First-principles data

With r²SCAN, we obtain for LaYO3 in P-3m1 (+2% uniaxial strain parallel to [0001]) an avg. transverse strain εT of -0.487 %.

Calculations on ordered Cd0.25Zn0.75O in P-4m2 (+0.5% uniaxial strain parallel to [001]) with HSE yield an avg. transverse strain εT of -0.214 %.

Calculations on hexagonal-diamond Ge in P63/mmc (-2% uniaxial strain along [1-100]) with r²SCAN yield an avg. transverse strain εT of 0.340 %.

With r²SCAN, we obtain for NiAs-type NbS in P63/mmc (+2% uniaxial strain along [1-100]) an avg. transverse strain εT of -0.621 %.

Calculations on ordered SnSi1.5Ge0.5C2 in P3m1 (+0.5% uniaxial strain parallel to [11-20]) with r²SCAN yield an avg. transverse strain εT of -0.092 %.

Calculations on GeBi2Te4 in R-3m (-1.5% uniaxial strain along [1-100]) with r²SCAN+rVV10 yield an avg. transverse strain εT of 0.484 %.

Calculations on ordered Ga0.5Al0.5N in R3m (+0.5% uniaxial strain parallel to [11-20]) with r²SCAN yield an avg. transverse strain εT of -0.121 %.

Calculations on Zr2N2S in P-3m1 (-2.4% uniaxial strain along [0001]) with r²SCAN yield an avg. transverse strain εT of 0.597 %.

Calculations on HfSn3O8 in P-4m2 (-0.5% uniaxial strain along [001]) with r²SCAN yield an avg. transverse strain εT of 0.158 %.

Calculations on K2HgSiSe4 in I-42m (+2.4% uniaxial strain parallel to [001]) with r²SCAN yield an avg. transverse strain εT of -0.422 %.

Calculations on InSnSb in P6_3mc (-2.4% uniaxial strain parallel to [0001]) with r²SCAN yield an avg. transverse strain εT of 0.744 %.

With r²SCAN, we obtain for In5AlAs6 in P3m1 (-2.25% uniaxial strain parallel to [1-100]) an avg. transverse strain εT of 0.610 %.